First-principles data

We ran rev-vdW-DF2 on the transition state for diffusion of O into the Co/Si-terminated CoSi(100) surface (the most weakly bound atom of an adsorbed layer of 5.1 O atoms/nm² (4 per cell), with the others left on the surface, between its most stable site on the surface and that up to 2.15 Å deep) (remark: the saddle leads to a state with another adatom moved) and found that its vertical offset of O above the highest atoms of the clean substrate is -0.42 Å, its shortest O–Si distance is 1.76 Å, its shortest O–Co distance is 1.92 Å, its distance from O to its nearest O neighbor in the adlayer is 2.40 Å and its atoms-in-molecules (AIM) charge of oxygen is -1.47 e.
When subsurface interstitial O under the N-terminated ε-TaN(10-11) surface (oxygen overlayer of 9.5 atoms/nm² (8 per cell), most loosely bound atom at its most stable interstitial site within a depth of 2.15 Å, others left adsorbed) is calculated with rev-vdW-DF2 (remark: the layer reconstructs the surface, and other reconstructions may be lower; a whole plane shifted sideways, so it may depend on the slab's size), the vertical offset of O above the highest atoms of the clean substrate is -1.71 Å, the shortest O–Ta distance is 2.13 Å, the shortest O–N distance is 2.56 Å, the distance from O to its nearest O neighbor in the adlayer is 2.69 Å and the atoms-in-molecules (AIM) charge of oxygen is -1.23 e.
When the O adatom on the Sc-terminated ScSi(010) surface (axes c < a < b, the most weakly bound atom of an adsorbed layer of 5.2 O atoms/nm² (3 per cell), with the others left on the surface, most stable site) is calculated with rev-vdW-DF2, the vertical offset of O above the highest atoms of the clean substrate is 1.71 Å, the shortest O–Sc distance is 1.92 Å, the distance from O to its nearest O neighbor in the adlayer is 3.26 Å and the atoms-in-molecules (AIM) charge of oxygen is -1.17 e.